First-principles data

DFT-r2SCAN predicts that α-Sm2S3 has a bulk modulus of 83 GPa.
r2SCAN+rVV10 predicts that monoclinic BaBiO3 (space group #12) has a bulk modulus of 124 GPa. In experiments on BaBiO3 (C2/m), the bulk modulus is 157 GPa (high-pressure X-ray diffraction).